Formula	Space group	System	Theory	Remark	Result
bare Rh(111) slab	-	O atom (in C2CoNO3; bonded to C; one of 2 alike) of reacted Co(CO)3(NO) (split into C2CoNO3 (on Rh) and CO (on Rh)), coverage 1.01 per nm²	RPBE ΔSCF on r2SCAN+rVV10 geometries	its lab check passed, but had no case like this; other products may be lower	O 1s XPS peak position on a Fermi-referenced binding-energy scale calibrated with one measured line 531.11 eV
substitutional As at a site 4.4 Å below the Mo(110) surface	-	-	rev-vdW-DF2	this method missed its lab check on pure metals	substitutional impurity formation energy (μ_As set by gaseous AsH₃ minus 3/2 H₂, μ_Mo by bulk solid Mo) -0.45 eV
perovskite-type BiScO₃	-	stress-free, space group R3c, pseudocubic axes a ≤ b ≤ c, single domain at 0 K and fixed strain	LDA	not checked against measurements; the cell is polar, so this may be a frozen ferroelectric's response	lowest principal static dielectric constant 27.7; middle principal value of the diagonalised static permittivity tensor 46.2; largest principal component of the total (electronic + ionic) static dielectric tensor 46.3
thermal ALD of Ir on Ir(111) from Ir(C2H4)2Cp, then N2H4	-	doses: 10 Pa for 2 s then 100 Pa for 10 s, with 5 s purges	a mean-field microkinetic model on rev-vdW-DF2 (worse than guessing on published processes)	this model missed its lab check; the model has no sink for the precursor's carbon, so any that stays limits growth; rests on which adsorbates are assumed to crowd each other; the precursor may go on decomposing, so the real window may end far lower; the film may be impure	lower limit of the ALD temperature window (scanned from 50 to 400 °C) 375 °C
β-trisilicon tetranitride	P6₃/m	B–Hf complex (B_Si–Hf_Si), charge 0, C1 but nearly Cs symmetry, local vibrational mode: the highest of 3, mostly of atoms other than the defect's B, in a phonon gap	r2SCAN	-	normalized kinetic energy distribution (KED) weight in the mode for a neighboring N atom 1.70 Å away from the defect's B 0.53; fraction of the mode's kinetic energy on an N atom 1.57 Å from the defect's B (larger fraction of 2 such atoms) 0.08; mode kinetic energy fraction on the larger contributor of 2 nearby Si atoms 0.07; fraction of the mode's kinetic energy on a nearby Si atom (smaller contribution of 2 such atoms) 0.07; kinetic energy distribution (KED) fraction for the more weakly contributing of 2 N atoms located 1.57 Å from the defect B 0.07
amorphous SiO₂ with 4.1 OH/nm²	-	reaction Mo(CO)6 → Mo(CO)5* + CO at a full inhibitor layer of 1,2,4-triazole (bound by triazole + OH* → C2H2N3* + H2O; 3.4 per nm²), less one molecule per cell,, 1.45 nm² cell	r2SCAN+rVV10	one patch of a glass that a learned potential made; the slab has a lower form	r‡(Mo–O) for the reacting atoms 3.06 angstrom; r‡(Mo–C) for the reacting atoms 3.39 angstrom
4H-carborundum	-	Si self-interstitial (Siᵢ), in its lowest form at each charge	r2SCAN	not checked against measurements	(0/+2) CTL above the VBM 1.91 eV; pressure coefficient of the energy separation from the VBM up to the (+2/0) level 11 meV/GPa; d[EC − ε(+2/0)]/dP -9 meV/GPa
Ru(0001) surface reaction step AlH₃Cl(s) + RuCl₃(s) → RuHCl₃(s) + AlH₂Cl(s), with (s) denoting an adsorbed surface species	-	-	harmonic transition-state theory on rev-vdW-DF2	this method missed its lab check on barriers; only an estimate, as no saddle converged	base-10 logarithm of the per-site forward rate constant in s⁻¹ at 200 °C and unit coverages 6.6; base-10 logarithm of the per-site forward rate constant in s⁻¹ at 300 °C and unit coverages 7.5; base-10 logarithm of the per-site forward rate constant in s⁻¹ at 400 °C and unit coverages 8.2; log₁₀(k_−1/s⁻¹), reverse step, per site with θ = 1 for each reacting adsorbate, T = 300 °C 6.6
non-crystalline Ga-Zn oxide of metal composition Ga:Zn = 5:1	-	O atom (bonded to 3 Ga and 1 Zn; 2.57 Å from the defect) at an O vacancy (charge 0; the missing O was bonded to 3 Ga; nearest metals Ga at 1.4 Å, Ga at 1.5 Å, Ga at 2.1 Å, Ga at 3.2 Å and Ga at 3.3 Å)	HSE06 on r2SCAN geometries	such values missed their lab check; a learned potential made the glass	C_Q(¹⁷O) 1.39 MHz
O transfer from adsorbed CH₂C(O)CHC(CH₂)O to the Ni/Si-terminated NiSi(010) surface (unit cell with b < a < c) to give CH₂CCHC(CH₂)O* and O*	-	-	optB88-vdW//rev-vdW-DF2	not checked against measurements	energy change of the surface reaction, each species adsorbed on its own -0.75 eV
cobalt monosilicide	P2₁3	substitutional C (C_Co) in the off-centre configuration	PBEsol + defect scattering theory	not checked against measurements; only the initial slope, as a whole at.% may add far less; may not be converged with the cell's size	Δρ0/c in the dilute limit 1580 μΩ cm per at.%
free-standing wurtzite (P6_3mc) GaN(0001) slab with 10 cation layers	-	2×2 cell, with 3 × (OH⁻ added on the positive face and H⁺ added on the negative face) per 35 Å² cell	r2SCAN+rVV10	not checked against measurements	mean metal–ligand bond distance ⟨d⟩ in metal layer 1 numbered from the positive polar face 1.941 angstrom; mean metal–ligand bond distance ⟨d⟩ in metal layer 2 numbered from the positive polar face 1.950 angstrom; mean metal–ligand bond distance ⟨d⟩ in metal layer 3 numbered from the positive polar face 1.948 angstrom; mean metal–ligand bond distance ⟨d⟩ in metal layer 4 numbered from the positive polar face 1.948 angstrom; mean metal–ligand bond distance ⟨d⟩ in metal layer 5 numbered from the positive polar face 1.948 angstrom; mean metal–ligand bond distance ⟨d⟩ in metal layer 6 numbered from the positive polar face 1.948 angstrom
amorphous TiO₂ with 4.1 OH/nm²	-	reaction O-H* + TiCl4 → O-TiCl3* + HCl at a full inhibitor layer of aniline (bound by aniline + OH* → C6H6N* + H2O; 2.7 per nm²), 1.46 nm² cell	optB88-vdW//r2SCAN+rVV10	not checked against measurements; one patch of a glass that a learned potential made	saddle-point energy relative to the isolated reactants -1.20 eV; Ea from the adsorbed state 0.72 eV; ΔETS, inhibited minus uninhibited surface, each at its best site -0.21 eV; energy change of reaction from isolated reactants to adsorbed products -1.22 eV; energy of the separated products relative to the separated reactants -0.84 eV
non-crystalline In-Ga oxide of metal composition In:Ga = 2:1	-	In atom (bonded to 6 O at 2.05 to 2.59 Å), defect-free, quenched sample 2	r2SCAN with semicore states	such values missed their lab check, which had only other elements; a learned potential made the glass	¹¹⁵In C_Q -206 MHz
capture of a free electron by vapor-phase Rh(SiH₃)(CO)₃ with dissociation to Rh(CO)₃⁻ + SiH₃	-	-	ωB97M-V//ωB97X-D3(BJ)	not checked against measurements	thermochemical onset at 0 K 0.76 eV
amorphous hydrogenated silicon carbide (a-SiC:H) containing 42 at.% hydrogen (Si₄₀C₄₄H₆₀ model)	-	reaction Si-H + HCl → Si-Cl + H2 of one molecule with one Si-H bond, at one 1.48 Å bond picked as typical, with the attacked Si bonded to H at 1.48, C at 1.85, C at 1.87 and C at 1.89 Å, and the leaving H to 1 Si, at the transition state	r2SCAN+rVV10	the glass is a bond-switching model	Bader charge on Si at the site of attack 2.70 e; partial charge (Bader) on the leaving H -0.28 e; Bader charge on the Cl atom of the molecule -0.64 e; Bader charge q(H) of the transferred atom 0.14 e
the reaction SiH4* → SiH3* + H* on Si-terminated C54-TiSi2(111) precovered with 10.3 Cl per nm²	-	1.36 nm² cell	rev-vdW-DF2	not checked against measurements; the surface itself rearranges; the layer rearranges into a lower form than its reference; an adsorbed state may be short-lived; the layer has a lower arrangement that the search missed; may include a further rebuilding of the surface	energy change of the surface reaction, each species adsorbed on its own 0.20 eV
gaseous RuCp(CO)⁻	-	anion of: carbonyl(cyclopentadienyl)ruthenium	ωB97M-V//ωB97X-D3(BJ)	-	multiplicity of the most stable spin state 3
bare a-InGaZnO₄ surface	-	surface In atom (bonded to 3 O, and to C of the adsorbate; 0.5 Å below the adsorbate-free surface's top heavy atom) beside reacted (3-dimethylaminopropyl)dimethylindium (split into C6H15InN (on O) and CH3 (on In)), coverage 0.86 per nm²	PBEsol ΔSCF on r2SCAN+rVV10 geometries	its lab check passed, but had no case like this; one small patch, and a learned potential made the glass; other products may be lower	In 3d5/2 binding energy shift relative to the substrate peak -0.34 eV
Si-terminated CoSi₂(111) slab with one As atom substituted for Si in its uppermost atomic plane	-	-	rev-vdW-DF2	this method missed its lab check on pure metals; the thin clean slab is slightly more stable with its upper planes slid	substitutional impurity formation energy (μ_As set by gaseous AsH₃ minus 3/2 H₂, μ_Si by bulk solid Si) -1.33 eV; seg. energy (ref. like site at depth 6.1 Å, negative favors this site) -1.29 eV
Si(100)-(2×1), with one H on each dimer atom	-	etch step (*Si)2(*SiH)SiF + HF(g) → (*Si)2SiF2 + *SiH2 (HF breaking the Si-Si dimer bond; doped with As; As in place of a subsurface Si, two bonds from the site), 1.18 nm² cell	transition-state theory on rev-vdW-DF2//r2SCAN+rVV10	r2SCAN+rVV10 missed its lab check on barriers; a state is metallic, and so sensitive to the k-mesh; for very heavy doping, and the dopant's effect is uncertain by about 0.1 eV	common logarithm of the rate in s⁻¹ per empty site for crossing the barrier from the gas at 1 Torr and 25 °C -14.2; common logarithm of the rate in s⁻¹ per empty site for crossing the barrier from the gas at 1 Torr and 250 °C -6.8; common logarithm of the rate in s⁻¹ per empty site for crossing the barrier from the gas at 1 Torr and 600 °C -2.7; log base 10 of the per-second reaction rate constant of the adsorbed species at 25 °C -10.2; log base 10 of the per-second reaction rate constant of the adsorbed species at 250 °C -0.6; log base 10 of the per-second reaction rate constant of the adsorbed species at 600 °C 4.6
H_i in a-In-Ga-Zn-O (In:Ga:Zn = 1:3:6)	-	charge -1, with H bonded to Zn at 1.57 Å, Zn at 1.84 Å, and 2.30 Å from the nearest O	r2SCAN	a learned potential made the glass; this method's wavenumbers just missed their lab check	harmonic ν_max of H 1707 cm⁻¹; Bader charge of the hydrogen atom -0.38 e
Sn(NMe2)4 adsorbed on AlN(0001), with NH2 on three in four of the top Al atoms and NH3 on the rest	-	coverage 1.00 per nm², intact	r2SCAN+rVV10	the slab has an unscreened polarization field	surface deformation energy 0.02 eV; molecular deformation energy on adsorption 0.03 eV; interaction energy between the distorted adsorbate and distorted surface -0.76 eV; ΔEc,nl on adsorption (nonlocal dispersion term) -0.54 eV
hydroxyl-covered wurtzite-type ZnO(0001) bearing 5.6 bridge-bonded OH groups per square nanometer	-	Zn atom (in C2H5O3Zn; bonded to O, and to 2 O of the surface) of the adsorbed product of the step O-ZnEt* + O3 → O-Zn(OOOEt)* (earlier: ZnEt2 binds at O-H and loses Et as C2H6), coverage 0.92 per nm²	HSE06 ΔSCF on r2SCAN+rVV10 geometries	its lab check passed, but had no case like this; the slab has an unscreened polarization field; the slab's own field lowers the top's lines by roughly 0.2 eV against the substrate's; the product may have lower forms	Zn 2p3/2 binding energy shift relative to the substrate peak 1.04 eV
adsorbate-free Co(0001) surface	-	ordered monolayer of the phosphonic acid C6H7O3P (R-PO(OH)2 → RPO3* + H2, R = phenyl), 3.81 molecules per nm², 2 per cell	rev-vdW-DF2	not checked against measurements	monolayer formation energy per molecule from the uncoated substrate and the vapor (negative values favorable) -1.60 eV; ΔE_rxn per unit area (vs uncoated surface + gas, negative if exothermic) -6.1 eV/nm²; bare-surface work function Φ0 5.23 eV
gas-phase ion-pair formation e⁻ + iPrOH → OiPr⁺ (rearranged) + H⁻ + e⁻	-	parent molecule: isopropanol	PBE0-D3(BJ)//ωB97X-D3(BJ)	not checked against measurements	thermochemical onset at 0 K 9.34 eV
free-standing (0001) film of 2 cation layers cut from hexagonal (P-3m1) La2O3	-	indexed on a 3.9 × 3.9 × 6.1 Å cell, bare	one-shot HSE06 on r2SCAN+rVV10 orbitals and geometries	not checked against measurements	specific surface energy (mean of both faces) 0.72 J m⁻²; energy relative to the bulk hexagonal (P-3m1) phase 603.4 meV per cation
ruthenium monoaluminide	Pm3̄m	Ar-for-Al substitution (Ar_Al)	LAK + defect scattering theory	not checked against measurements; may not be converged with the cell's size	Δρ0/c in the dilute limit 2.32 μΩ cm per at.%
substrate-free Hf₀.₅Zr₀.₅O₂ film with a thickness of 5 cation layers, cut parallel to the (111) plane of the polar Pca21 crystal	-	polar axis c, Hf and Zr in alternate planes, at +3% biaxial strain, with 1 × (OH⁻ added on the positive face and H⁺ added on the negative face) per 48 Å² cell	r2SCAN on r2SCAN+rVV10 geometries	not checked against measurements; includes the effect of the field from its faces' net charge	excess energy per surface area (mean of both faces, relative to the equally strained crystal and free H2O at 0 K) 1.162 J/m²; energy relative to the bulk monoclinic (P21/c) phase without strain and free H2O at 0 K 453.8 meV per cation; ΔE_rxn per pair of charges added to the faces (clean-slab reference, H₂O consumed, exothermic if negative) -1.696 eV
the gas-phase dissociation NbFCl → NbCl + F	-	-	ωB97M-V//ωB97X-D3(BJ)	not checked against measurements	bond strength (BDE, 0 K) 6.44 eV
gaseous Cr(acac)2⁻	-	quartet, anion of: bis(acetylacetonato)chromium	ωB97X-D3(BJ)	-	zero-point vibrational energy 6.085 eV
cubic scandium sesquioxide	-	Hf-for-Sc substitution (Hf_Sc), on the 24d site with 6 O neighbours at a mean 2.12 Å	DD-RSH-CAM	this charge state isn't settled	shortest Hf–O separation, defect charge +1 2.06 angstrom; Hf off-site displacement, q = +1 0.01 angstrom; shortest Hf–O separation, defect charge -1 2.06 angstrom; Hf off-site displacement, q = -1 0.26 angstrom